1. BiCl$_{3}$ (space group No. 148): HSE06+D3 net magnetic moment μ 0.00 μB per atom
2. Li$_{2}$TlBr$_{2}$Cl (space group No. 115): HSE06 hybrid DFT theoretical min. direct gap 4.67 eV